First-principles data

Calculations on GdRuO4 in P-1 with DFT-HSE06 yield a calculated smallest direct gap of 1.90 eV.
With DFT-HSE06, we obtain for Na2Ni(C5O5)2·6H2O in P-1 a calculated smallest direct gap of 2.69 eV.
Calculations on NpO2(SO4) in P21/c with DFT-HSE06 yield a calculated smallest direct gap of 3.42 eV.
With DFT-HSE06, we obtain for C12H18ClIrO in P-1 a calculated smallest direct gap of 4.02 eV, a calculated electronic band gap Eg with SOC included of 3.97 eV and a calculated direct gap Eg,dir with spin-orbit coupling included of 4.00 eV.
Calculations on MnGaAlSe4 in I-4 with DFT-HSE06 yield a calculated smallest direct gap of 3.14 eV.
With DFT-HSE06, we obtain for KGdSiTe4 in P21 a calculated smallest direct gap of 1.82 eV and a calculated electronic band gap Eg with SOC included of 1.58 eV.
With DFT-r2SCAN, we obtain for AgRhMo2O8 in P-3m1 a calculated smallest direct gap of 2.05 eV.
Calculations on InTiVCl6 in C2/c with DFT-HSE06 yield a calculated smallest direct gap of 2.18 eV.